AcK₂Nb₃O₉ [P4/mmm] | phonons alone in PBEsol, at 300 K | mean free path of electrons at 300 K 8.4 nm
IrLi₂Pt [P6̄m2] | phonons alone in PBEsol, at 300 K | mean free path of electrons at 300 K 14.4 nm